hybrid DFT (HSE06) gives SnPtGe (F-43m) a formation energy of -0.42 eV/atom. PET-OMat-S (machine-learned potential) predicts that W3VC2N2 (R-3m) has a formation energy of -0.08 eV/atom. DFT (r2SCAN) gives In3GaAs2Sb2 (Cm) a formation energy of -0.30 eV/atom. SevenNet-l3i5 (machine-learned potential) predicts that BaCaAuAs (F-43m) has a formation energy of -0.93 eV/atom. DFT (LDA) gives K4OI2 (I4/mmm) (remark: doubtful: it includes the strain energy of another functional's geometry) a formation energy of -1.59 eV/atom. Experiment gives ZrO2 (P21/c) a formation enthalpy of -1100.6 kJ/mol (monoclinic, 298 K). vdW-DF gives monoclinic ZrO2 (P21/c) (remark: doubtful: it includes the strain energy of another functional's geometry) a formation energy of -3.64 eV/atom. DFT (LDA) gives Rh3Si (P4/mmm) (remark: doubtful) a formation energy of -0.41 eV/atom. DFT (PBEsol) predicts that BaSrRu4P4 (Cmmm) has a formation energy of -0.97 eV/atom. DFT (r2SCAN) predicts that Hf4RuAl (I422) has a formation energy of -0.32 eV/atom. hybrid DFT (HSE06) predicts that C3Si7 (R3m) (remark: doubtful: this method may have relaxed the cell to another structure than the given one) has a formation energy of 0.34 eV/atom. revTPSS predicts that CaNi3In2 (P6/mmm) (remark: doubtful: it includes the strain energy of another functional's geometry) has a formation energy of -0.15 eV/atom. DFT (LDA) predicts that VSi2I6 (C2/m) has a formation energy of -0.56 eV/atom.